Simulation summary

palladosilicide (palladium silicide)
functional: GGA-PBEsol
density of states within about 0.2 eV of the Fermi level: 0.196 states/eV per atom

NbMoAl$_6$ (P4/mmm), neutral aluminum-site vacancy (next to 8 Al and 4 Nb), 32-atom cell, from the pure elements
functional: GGA-PBE
defect formation energy: 1.1 eV

Ga$_4$AlSb$_5$ (Cm), phosphorus on the antimony site (site 1 of 5), 1 in 15
functional: PBE0@PBE
computed widest gap near the Fermi level: 1.768 eV
computed gap between filled and empty levels: 1.768 eV
measured: Al0.2Ga0.8Sb (alloy, F-43m): band gap = 0.94 eV (300 K, cast ingot, p-type 8.6e17 to 2.8e18 cm-3, optical)

MnNiSeTe(11$\bar{2}$0) slab (P3m1), 7.8 Å film
functional: r2SCAN meta-GGA
remark: doubtful
net moment: 0.8 μB/atom

GeWO$_5$ (Pmc2$_1$)
functional: SevenNet-0 (machine-learned potential)
bulk modulus: 34 GPa

zinc-blende indium(III) phosphide
functional: PET-OMat-S (machine-learned potential)
shear modulus (Hill average): 30.69 GPa
Young's modulus (Hill average): 78.30 GPa
elastic constant C11: 84.84 GPa
elastic constant C12: 44.77 GPa
elastic constant C44: 40.86 GPa
Poisson's ratio (Hill average): 0.276
measured: shear modulus = 36.5 GPa (zincblende, isotropic polycrystal average), Young's modulus = 89 GPa, C11 = 102.2 GPa (single crystal, 298 K), C12 = 57.6 GPa (single crystal, 298 K), C44 = 44.2 GPa (zinc-blende, single crystal, 298 K, average of three measurements, ultrasound velocity), Poisson's ratio = 0.37 (zincblende, single crystal, 300 K, stress and strain within (111) plane, derived from measured elastic constants, ultrasound velocity)

In$_2$Ga$_3$AlSb$_6$ (Cm)
functional: GGA-PBEsol
volume: 31 Å³/atom

CaF2-type nickel disilicide, bismuth on the silicon site, 25% Bi
functional: r2SCAN meta-GGA
density of states within about 0.4 eV of the Fermi level: 0.385 states/eV per atom

PbHgTe2 (R3m), sheet, 2 layers
functional: PET-OMat-S+D3(BJ) (machine-learned potential)
cleavage energy: 0.4 J/m2

Co$_4$SiGe$_3$ (R3), antimony on the silicon site, 1 in 4
functional: PET-MAD-S 1.6 (machine-learned potential)
substitution energy: 2.2 eV

Sc$_2$Al (P6$_3$/mmc)
functional: r2SCAN meta-GGA
energy of formation: -0.4 eV/atom

V5S4 (I4/m), Se substituting for S, 1 in 12
functional: GGA-PBEsol
substitution energy: 0.8 eV